Calculated properties

a (210)-oriented tetragonal TiNbN2 surface (P4/mmm) was studied in r2SCAN+rVV10, where its surface energy equals 2.10 J/m^2. Within HSE06 with spin-orbit coupling where it matters, over all directions, orthorhombic CaGaO(BO3) (Ccc2) is found to have an effective mass of electrons of 0.52 m0. Within revTPSS, Hf2TaC3 (Pnma) is found to have a theoretical electronic band gap of 0.00 eV. orthorhombic Pr2PdO4 (Cmce) was studied in r2SCANh, where its mean atomic volume equals 14.7 Å^3/atom. zinc-blende BAs was studied in r2SCAN+rVV10, where its ΔH_f equals -0.11 eV atom⁻¹. a (10-13)-oriented hexagonal PrZnGe surface (P63/mmc) was studied in DFT-r2SCAN, where its surface energy equals 1.22 J/m^2. trigonal KBa2Nb3O9 (P-3m1) was studied in DFT-r2SCAN, where its elongation of the Wulff shape equals 1, its flatness of the equilibrium crystal shape equals 1.04, its percentage of total facet area from the dominant form in the equilibrium morphology equals 24 %, its area-averaged γ of the equilibrium crystal shape (ECS) equals 1.22 J/m^2, its nanoparticle formation energy (size 5 nm) equals -2.901 eV atom⁻¹ and its degree of sphericity of the equilibrium crystal habit equals 0.94. Within r2SCAN+rVV10, Fe3Ni3B2 (P21) is found to have a mass per unit volume of 7.95 g/cc, an energy above the convex hull of competing phases of 68 meV atom⁻¹, a cohesion energy of 5.43 eV atom⁻¹ and a D(E_F) of 0.55 per eV per atom. The (130) surface of MgPtAl2 (Cmcm) was studied in DFT-r2SCAN, where its E_vac − E_F equals 4.23 eV. Within r2SCAN+rVV10, CaAgBi2 (P4/nmm) is found to have a K_0 of 49 GPa. Within r2SCAN+rVV10, a (001)-oriented tetragonal HfSiSe surface (P4/nmm) (slab: large) is found to have a hydrogen adsorption energy E_ads using this trial's XC functional of 0.80 eV. Within DFT-HSE06, monoclinic KSbO2 (C2/c) is found to have a theoretical E_g^dir of 2.93 eV and a theoretical electronic band gap E_g with SOC included of 2.93 eV. cubic Nb6FeRh (Pm-3) was studied in DFT-r2SCAN, where its K_0 equals 193 GPa. Within DFT-r2SCAN, the (10-10) surface of AlTi3N2 (P63/mmc) is found to have a surface energy of 1.79 J/m^2. orthorhombic NbWMo (Fmm2) was studied in DFT-r2SCAN, where its theoretical electronic band gap equals 0.00 eV. orthorhombic Gd7Ni2Te2 (Imm2) was studied in r2SCAN+rVV10, where its mean atomic volume equals 26.9 Å^3/atom.